{"formula": "MgScAu", "sg": "P-62m", "xc": "r2SCAN+SOC", "calculated E_g [eV]": 0.00}
{"formula": "YAP (AlYO3)", "case": "+3% (100) biaxial strain, out-of-plane dimension fixed", "xc": "LAK", "calculated E_g [eV]": 6.13}
{"formula": "Au6CsFrSe4", "sg": "C2/m, no. 12", "case": "+2.4% equibiaxial strain in (010)", "xc": "HSE", "calculated E_g [eV]": 2.91}
{"formula": "Bi2AuCuSr4", "sg": "P4/mmm, no. 123", "xc": "HSE", "calculated E_g [eV]": 0.18}
{"formula": "AlIn3ScN5", "sg": "R3m, no. 160", "xc": "HISS", "calculated E_g [eV]": 2.20}
{"formula": "PbTi8", "sg": "I4/mmm, no. 139", "xc": "HSE", "calculated E_g [eV]": 0.00}
{"formula": "C7H11NO4", "sg": "P21, no. 4", "case": "at p = 4 GPa", "xc": "DD-r2SCANH", "calculated E_g [eV]": 7.98}
{"formula": "MoAg4Te4", "sg": "I-42m, no. 121", "xc": "GGA-PBEsol", "calculated E_g [eV]": 0.00}
{"formula": "ordered Sn1.25Si0.75Pb", "sg": "P3m1, no. 156", "xc": "vdW-DF3-opt2", "calculated E_g [eV]": 0.00}
{"formula": "AlNb3N2", "sg": "P63/mmc, no. 194", "case": "-1% equibiaxial strain in (0001)", "xc": "HISS", "calculated E_g [eV]": 0.00}
{"formula": "Mn2PtAl3", "sg": "Pmmm", "case": "spins parallel", "xc": "HSE", "calculated E_g [eV]": 0.00}
{"formula": "Ni2PtTiGe2", "sg": "P4mm, no. 99", "xc": "optB86b-vdW", "calculated E_g [eV]": 0.00}